Simulation summary

Task: estimate the RPBE result for As grain boundary diffusion along the Σ9 (221)[1-10] symmetric tilt boundary in fcc Cu (remark: the same calculation in r2SCAN missed its lab check).
Answer: diffusion activation energy along [1-10], including any defect formation 0.75 eV, diffusion activation energy along [11-4], including any defect formation 0.95 eV, activation energy difference relative to bulk diffusion, along the easiest direction -0.68 eV and ΔQ + E_seg for the direction of lowest activation energy, with ΔQ = Qgb − Q_bulk -1.02 eV